DFT results

crystal & space group & case & method & result \\
\hline
Ba1 Ga2 Se5 Sr1 & Pbca & - & r²SCAN & D$_{calc}$ 4.94 g/cm^3; ΔE vs. competing phases 34 meV atom⁻¹; energy of cohesion 3.95 eV atom⁻¹ \\
Co1 Fe1 Se3 & Pmn2$_{1}$ & - & r²SCAN+rVV10 & D$_{calc}$ 6.32 g/cm^3; ΔE vs. competing phases 123 meV atom⁻¹; energy of cohesion 3.86 eV atom⁻¹; DOS(E$_{F}$) 0.37 per eV per atom \\
Be4 Li1 P3 & R-3m & - & r²SCAN & volume per atom 13.3 Å^3/atom \\
La1 Pd5 & P6/mmm & (30-31) facet & r²SCAN & work function φ 4.08 eV \\